First-principles data

Q: What does PBEsol give for boron atoms randomly occupying silicon lattice sites in MoSi2 [I4/mmm, No. 139] (c = 3.2/100 per lattice site, or 5% relative to Si sites only)?
A: The typical B–B nearest-neighbor distance is 5.10 Å, the typical interatomic distance from boron to the closest molybdenum atom is 2.49 Å, the typical interatomic distance from boron to the closest silicon atom is 2.41 Å, the typical Mo–Mo nearest-neighbor distance is 3.16 Å, the typical interatomic distance from molybdenum to the closest silicon atom is 2.58 Å and the typical Si–Si nearest-neighbor distance is 2.59 Å.

Q: What does r2SCAN+rVV10 on rescaled rev-vdW-DF2 geometries give for the Ni_Pd defect 4.5 Å below the Pd(111) surface (remark: the same calculation in rev-vdW-DF2 missed its lab check on pure metals; magnetic, but relaxed without spin)?
A: The Ni-for-Pd replacement energy (reference states: ferromagnetic solid for Ni, elemental solid for Pd) is 0.26 eV.

Task: estimate the DLPNO-CCSD(T)/CBS//B3LYP-D4 plus ωB97M-V/SMD solvation with no outer waters result for the conversion of [SnCl2(H2O)2] to [SnCl3]⁻ in water by uptake of one Cl⁻ ion and loss of 2 H2O (remark: the same calculation in ωB97M-V/SMD missed its lab check; the method's mean absolute error on like measurements is 9.5 log units).
Answer: decadic logarithm of the complexation constant at 25 °C 11.1

Task: estimate the PBE0-D3(BJ)//ωB97X-D3(BJ) result for the gas-phase dissociative ionization e⁻ + Sn(iPr)(NMe2) → Sn(NMe2) + iPr⁺ + 2 e⁻ (remark: not checked against measurements).
Answer: 0 K thermochemical threshold energy 9.32 eV

Q: What does transition-state theory on r2SCAN+rVV10 give for Hf(NO3)4 adsorbed on a full inhibitor layer of aniline (bound by aniline → C6H6N* + ½ H2; 5.4 per nm²) on bare Cu(111) (1.48 nm² cell, gas at 10 Pa) (remark: not checked against measurements; with estimated vibrations)?
A: The base-10 logarithm of the equilibrium fractional coverage of the intact adsorbate at 250 °C, without reactions is -10.0.

Q: What does r2SCAN+rVV10 give for a neutral As atom on Ge's site in H-terminated Ge(001)-(2×1) (surface supercell of 1.28 nm²)?
A: The mean As–host bond length with As in the top atomic layer is 2.49 Å, the mean distance from As in the second atomic layer to its bonded host neighbours is 2.50 Å, the mean length of the As atom's bonds to the host (in the third atomic layer (between the dimer rows)) is 2.53 Å, the mean length of the As atom's bonds to the host (in the third atomic layer (under a dimer row)) is 2.47 Å, the mean length of the As atom's bonds to the host (in the fourth atomic layer (between the dimer rows)) is 2.52 Å and the mean length of the As atom's bonds to the host (in the fourth atomic layer (under a dimer row)) is 2.47 Å.

Task: estimate the rev-vdW-DF2 result for the reaction NH* → H* + N* on Si-terminated C54-TiSi2(111) (remark: this method missed its lab check).
Answer: activation barrier relative to the adsorbed reactant 1.15 eV

Q: What does r2SCAN+rVV10 give for polar orthorhombic (Pca21) ZrO2 with Al on 6.25% of the cation sites and compensating vacancies on 1.56% of the O sites, with the dopants filling adjacent cation planes in turn, normal to the polar phase's b axis (stress-free, Zr30Al2O63 cell) (remark: not checked against measurements)?
A: The arithmetic mean of the Voigt and Reuss bulk moduli is 195 GPa and the Hill-averaged shear modulus is 91 GPa.

Q: What does HSE06 ΔSCF on r2SCAN+rVV10 geometries give for an N atom (in H6HfN3; bonded to 2 H and Hf; accepting an H bond from N; one of 3 alike) of the adsorbed product of the step N-HfCl(NH2)2* + NH3 → N-Hf(NH2)3* + HCl (earlier: HfCl4 binds at N-H and loses Cl as HCl, then NH3 replaces the grafted group's Cl with NH2, releasing HCl (twice)) on β-Si3N4(0001) termination carrying 6.0 NH2 + 6.0 NH per nm² (adsorbate coverage of 0.67 per nm²) (remark: not checked against measurements; the product may have lower forms)?
A: The N 1s chemical shift referenced to the nitrogen atom bonded to 3 H in the free NH3 molecule is -4.36 eV.

Q: What does r2SCAN+rVV10 give for iPrNH2 adsorbed on α-cristobalite SiO2(101) with 4.9 single silanols per nm² (adsorbed as the whole molecule, 0.61 per square nanometre)?
A: The E_def(surface) is 0.38 eV, the adsorbate strain energy (distortion/interaction analysis) is 0.03 eV, the ΔE_int of the deformed adsorbate and slab is -1.42 eV and the dispersion component of the adsorption energy from the nonlocal correlation functional is -0.26 eV.

Task: estimate the transition-state theory with Eckart tunneling on ωB97M-V//ωB97X-D3(BJ) result for the gas-phase ligand exchange GaF3 + AlH3 → GaHF2 + AlH2F (remark: not checked against measurements; in ωB97M-V at 300 °C it's limited by collisions, so only an upper bound; overstated, as the saddle lies below the reactants; the pair may be trapped as a complex).
Answer: base-10 logarithm of the high-pressure-limit probability of reaction per collision at 100 °C 0.0, base-10 logarithm of the high-pressure-limit probability of reaction per collision at 200 °C 0.0, base-10 logarithm of the high-pressure-limit probability of reaction per collision at 300 °C 0.0 and base-10 logarithm of the high-pressure-limit probability of reaction per collision at 400 °C 0.0

Q: What does LAK on r2SCAN geometries give for an In atom (bonded to 5 O; 2.91 Å from the defect) at interstitial H (charge -1; as a hydroxyl; nearest metals Ga at 2.4 Å, Zn at 2.6 Å, In at 2.7 Å, Ga at 2.8 Å and In at 2.9 Å) in amorphous In-Ga-Zn oxide (In:Ga:Zn = 3:2:1) (remark: such values missed their lab check, which had only other elements; a learned potential made the glass; it may ionize in a larger cell; metals trap two of the electrons, and in HSE06 such forms are almost never as stable as charge +1)?
A: The ¹¹⁵In NQCC (C_Q) is 107 MHz.